Simulation summary

According to r2SCAN, ordered TiSi0.75Ge0.25 (P2/m, monoclinic) (ε = +4.5% along [100], all other strain components zero) has a DOS near E_F (about ±0.2 eV) of 0.578 states/eV per atom, an elastic strain energy of 13.89 meV per atom and a uniaxial tensile stress (negative in compression) of 6.074 GPa.

According to rSCAN, Fe6CN2 (P-31m, trigonal) (P = 5 GPa) has a DOS near E_F (about ±0.2 eV) of 0.937 states/eV per atom, a degree of spin polarisation around E_F of -25.91 % and a max. atomic spin moment m_s of 2.015 μ_B.

At the r2SCAN level, gamma-MoC (P-6m2, hexagonal) (ε_biax = +1.5% in the (0001) plane) shows a DOS near E_F (about ±0.2 eV) of 0.206 states/eV per atom, a ⟨v_F⟩ of 5.715 10⁵ m/s, an elastic strain energy of 11.04 meV per atom and an average in-plane normal stress (+ tensile, − compressive) of 11.11 GPa.

According to PBEsol, HfCuIr2Co2Al2 (P-4m2) has a DOS near E_F (about ±0.2 eV) of 0.380 states/eV per atom.

According to HSE06, As4Te3 (R-3m) (+1.6% biaxial strain in the (0001) plane, other dimensions held) has a DOS near E_F (about ±0.2 eV) of 0.056 states/eV per atom.

At the r2SCAN level, NbAg5 intermetallic (P4/mmm, tetragonal) shows a DOS near E_F (about ±0.2 eV) of 0.554 states/eV per atom.

At the TASK level, Na3WO4 (sodium tungsten oxide) (I-42m, tetragonal) shows a DOS near E_F (about ±0.2 eV) of 0.584 states/eV per atom.

According to SCAN, TaB (tantalum boride) (Cmcm, orthorhombic) has a DOS near E_F (about ±0.2 eV) of 0.202 states/eV per atom and a ⟨v_F⟩ of 6.701 10⁵ m/s.

According to r²SCAN+SOC, Ta2AlC (tantalum aluminum carbide) (P63/mmc, hexagonal) (P = 15 GPa) has a DOS near E_F (about ±0.2 eV) of 0.289 states/eV per atom.

According to SOGGA, CaIrAl4Si2 (calcium iridium aluminum silicide) (P4/mmm, tetragonal) has a DOS near E_F (about ±0.2 eV) of 0.201 states/eV per atom.

At the HISS+SOC level, AsTe (Fm-3m, cubic) (uniaxially strained by -1% along [001]) shows a DOS near E_F (about ±0.2 eV) of 0.442 states/eV per atom, a ⟨v_F⟩ of 16.46 10⁵ m/s, an elastic strain energy of 1.108 meV per atom and a uniaxial tensile stress (negative in compression) of -1.518 GPa.

At the r2SCAN level, Hf3Rh2AuAl3 intermetallic (P-62m, hexagonal) shows a DOS near E_F (about ±0.2 eV) of 0.271 states/eV per atom.

According to HSE06, Cd8Pb intermetallic (I4/mmm, tetragonal) (remark: doubtful) has a DOS near E_F (about ±0.2 eV) of 0.269 states/eV per atom.

At the HSE06 level, Ti6Y2N (P-3m1) (at 1.5 GPa) shows a DOS near E_F (about ±0.2 eV) of 0.613 states/eV per atom.

According to LDA, ordered Ge0.5Si0.5C (Pmm2, orthorhombic) has a DOS near E_F (about ±0.2 eV) of 0.269 states/eV per atom and a ⟨v_F⟩ of 7.548 10⁵ m/s.

According to HSE06, TiPt2Al5 intermetallic (I4/mmm, tetragonal) (uniaxially strained by +1.2% along [100]) has a DOS near E_F (about ±0.2 eV) of 0.261 states/eV per atom, an elastic strain energy of 1.195 meV per atom and a uniaxial tensile stress (negative in compression) of 2.112 GPa.